Calculated properties

r²SCAN+rVV10//rev-vdW-DF2 gives the reaction CH3C(CH3)CHC(CH3)CH3* → Hdmpd* + H* on Ru(10-15) (Hdmpd: 2,4-dimethyl-1,3-pentadiene) (remark: not checked against measurements) an energy of reaction with all species adsorbed separately of -0.77 eV.